[r2SCAN] In₆S₇(1 0 3) surface (space group P2₁/m): surface energy σ = 0.38 J/m2
[r2SCAN] CuP₂O₆(0 1 0) surface (space group C2/c): surface energy σ = 0.74 J/m2
[r2SCAN+rVV10] AgHg₂BSe₄(1 1 0) surface (space group I4̄): surface energy σ = 0.49 J/m2
[r2SCAN] ZrSnO4 (space group P2/c), (010) surface: surface energy σ = 1.44 J/m2